Ag substituting for Zr in Ruddlesden-Popper Ba2ZrO4 (space group I4/mmm) (1 in 5) was studied in DFT (r2SCAN), where its net spin moment of the cell equals 1 μB and its largest spin moment on one atom equals 0.364 μB.
Li on the Mn site (next to 4 Co and 4 Mn) in Mn2CoAl (space group F-43m) (sublattice concentration 1/16) was studied in MACE-MPA-0+D3(BJ) (machine-learned potential), where its substitution energy equals 0.86 eV.
Within DFT-PBEsol, a (010)-oriented surface of Rb2In2As2O (space group C2/m) (d_slab = 8.6 Å) is found to have a computed smallest direct gap of 0.706 eV.
Sr on the W site in D019 WCo3 (space group P63/mmc) (sublattice concentration 1/6) was studied in DFT-PBEsol, where its density of states within about 0.4 eV of the Fermi level equals 1.063 states/eV per atom, its net spin moment of the cell equals 0.001 μB, its largest spin moment on one atom equals 0.000 μB and its spin polarisation near the Fermi level equals -0.36 %.
Within DFT (r2SCAN), a (001)-oriented surface of CaTcF6 (space group Fm-3m) (d_slab = 8.3 Å) is found to have a mean distance to the nearest neighbour of 1.960 Å, a distance between the film's outermost nuclei of 8.145 Å and a shortest distance between two atoms of 1.832 Å.
Neutral Ca on the Sn site in Ca4SnP (space group P4/mmm) (24-atom simulation cell) was studied in DFT-PBEsol, where its density of states within about 0.4 eV of the Fermi level equals 0.611 states/eV per atom.
Ge on the Al site (next to 6 Al, 1 Co, 1 Cu and 4 W) in W4CoCuAl10 (space group Pmmm) (10% Ge substitution) was studied in DFT (r2SCAN), where its density of states within about 0.4 eV of the Fermi level equals 0.315 states/eV per atom, its spin polarisation near the Fermi level equals -30.55 %, its net spin moment of the cell equals 1.701 μB and its largest spin moment on one atom equals 1.620 μB.
Pt2AgS3 (space group P-3m1) was studied in SOGGA, where its computed band gap equals 0.00 eV.
Within DFT-PBEsol, the neutral C interstitial in LaIrCoP2 (space group I-4m2) (25-atom simulation cell) is found to have a density of states within about 0.4 eV of the Fermi level of 0.618 states/eV per atom.
A (100)-oriented surface of Ag5F3Br2 (space group C2/m) (d_slab = 5.1 Å) was studied in hybrid DFT (HSE06), where its electron affinity equals 4.49 eV.
A neutral Nb-on-Ta antisite in TaNb4Mo5 (space group P4/mmm) (40-atom cell) was studied in DFT (r2SCAN), where its mean outward shift of the defect site's first shell of neighbours equals -0.001 Å and its largest shift of a host atom equals 0.007 Å.
Within SOGGA, NiPt3Ge2 (space group Pmc21) (remark: doubtful: it relaxed to a cell whose proportions differ from the given one's by over 8%) is found to have a formation energy of -0.36 eV per atom.
Pb on the Lu site in zircon-type LuVO4 (space group I41/amd) (sublattice concentration 1/6) was studied in hybrid DFT (HSE06) (remark: doubtful: it includes the strain energy of another functional's geometry), where its substitution energy equals 8.85 eV.
A (11-20)-oriented surface of WTi2SiC4 (space group P3m1) (d_slab = 8.1 Å) was studied in DFT-PBEsol (remark: doubtful: the cell isn't fully relaxed), where its computed band gap equals 0.00 eV.
La on the Sr site in SrYNi2Ge4 (space group C2) (sublattice concentration 1/4) was studied in DFT-PBEsol, where its density of states within about 0.4 eV of the Fermi level equals 0.420 states/eV per atom.
Ca on the Ga site (site 1 of 2) in 3R-GaSe (sublattice concentration 1/14) was studied in r2SCAN+D3(BJ), where its lattice constant a equals 3.795 Å, its lattice constant c equals 24.31 Å, its mean distance from the doped site to its 4 nearest neighbours equals 2.851 Å and its change in volume per atom equals 3.011 %.
ordered MoReS2.5TeSe0.5 (space group Pm) was studied in DFT (LDA) (remark: doubtful: it includes the strain energy of another functional's geometry), where its formation energy equals -0.57 eV per atom.
Within PET-OMat-S (machine-learned potential), a neutral C interstitial in MgLa2CoC (space group P4/mmm) (30-atom cell, from the pure elements) is found to have a formation energy of -0.32 eV.
Within HISS, the neutral Al vacancy in Mn4AlSnC2 (space group P-6m2) (32-atom simulation cell) (remark: not the ground state; doubtful) is found to have a net spin moment of the cell of 51.68 μB.
Within rev-vdW-DF2, Ir on the W site in WB (space group C2/c) (sublattice concentration 1/14) (remark: doubtful: it includes the strain energy of another functional's geometry) is found to have a substitution energy of 1.45 eV.
Within DFT (r2SCAN), Sc on the Ta site (next to 7 Mo and 1 W) in Ta6WMo5 (space group Immm) (8.33% Sc substitution) is found to have a density of states within about 0.4 eV of the Fermi level of 0.865 states/eV per atom.
tetragonal Pt3Al (space group P4/mbm) was studied in GAM, where its density of states within about 0.4 eV of the Fermi level equals 0.583 states/eV per atom.
Within DFT (r2SCAN), a (001)-oriented surface of Ti3Ga2N (space group P4132) (d_slab = 5.1 Å) is found to have a work function of 3.68 eV.
Within PET-OMat-S (machine-learned potential), a neutral Nb vacancy (next to 4 C and 2 N) in ZrNbCN (space group Pmm2) (32-atom cell, from the pure elements) is found to have a formation energy of 3.73 eV.